First-principles data

compound; space group; case; theory; remark; E_vac − E_VBM [eV]
BaPtTe(11-20) surface; P63/mmc, No. 194; film thickness 4.6 Å; HSE06; -; 3.22
Hf2Pt3S7Se3; Cm, No. 8; 2D sheet, 2-layer; r²SCAN+rVV10; doubtful; 5.71
SbTeCl; -; neutral Te antisite on the Cl site (TeCl) in a sheet, simulation box of 36 atoms; HSE06+D3(BJ); doubtful; 5.45
HgZn4SeTe4(010) surface; Cm, No. 8; film thickness 8.6 Å; r²SCAN+rVV10; -; 5.49
Cs3AgF4; Immm; (100) surface, 6.0 Å film; r2SCAN; -; 2.93
CdZnO2(010) surface; Cmc21, No. 36; film thickness 12.6 Å; r²SCAN+D3(BJ); -; 5.54
BaBePH; P3m1; (11-20) surface, 17.9 Å film; r2SCAN; -; 3.78
KLuO2; R-3m; (11-20) surface, 6.7 Å film; r²SCAN+D3(BJ)-ATM; -; 3.80